Simulation summary

Ti2GeN (#166)
functional: PBEsol+DMFT
largest lasting moment of a d shell in the paramagnet: 0.131 μB
largest instantaneous moment of a d shell: 1.558 μB
mass enhancement of the quasiparticles: 1.199

ZnMgK2F6 (#225)
functional: LDA
volume: 12.5 Å³/atom